formula	symmetry	system	theory	result
AsTeS3 (021) surface	P21/c	outermost layer S, subsurface S and As2S, from the bulk band edges	r2SCAN+rVV10	ionization energy 5.23 eV
germanium(IV) sulfate	C2/c	neutral O vacancy (V_O), Wyckoff position 8f (0.15, 0.42, 0.58), in the O-rich limit	r2SCAN+rVV10	unrelaxed formation energy 2.04 eV; change of net moment 0.0 μB